| compound | case | method | remark | result |
|---|---|---|---|---|
| clean monoclinic ZrO<sub>2</sub>(-111) surface | Si atom (in C3H9Si; bonded to 3 C, and to O of the surface) of reacted SiMe3(OMe) (split into C3H9Si (on O) and CH3O (on Zr)), coverage = 0.75/nm2 | HSE06 ΔSCF on r²SCAN+rVV10 geometries | not checked against measurements; other products may be lower | core-level Si 2p3/2 binding-energy shift (relative to Si bonded to O and 3 C in gaseous SiMe3(OMe)) -0.27 eV |
| bare W(110) | Si atom (bonded to H, and to 3 W of the surface) of intact adsorbed Si2H6, coverage 0.88 per nm² | RPBE ΔSCF on r²SCAN+rVV10 geometries | not checked against measurements; partly dissociated, with a bond stretched by over 18%; at best metastable, as a reacted form is lower | Si 2p3/2 CLS (reference: Si bonded to 3 H and Si in Si<sub>2</sub>H<sub>6</sub> gas, adsorbate-free surface WF added) -1.90 eV |
| am-HfO<sub>2</sub> with a surface OH concentration of 6.7 per nm² | Si atom (in SiH2; bonded to 2 H, and to 2 O of the surface) of reacted SiH2 (turned into H3OSi (with OH from the slab, on O)), coverage = 0.84/nm2 | PBEsol ΔSCF on r²SCAN+rVV10 geometries | not checked against measurements; one small patch, and a learned potential made the glass; other products may be lower; less sure, as electrons probably drifted into a level that the hole pulls down | Si 2p3/2 chemical shift referenced to the silicon atom bonded to 2 H in the free SiH<sub>2</sub> molecule -2.58 eV |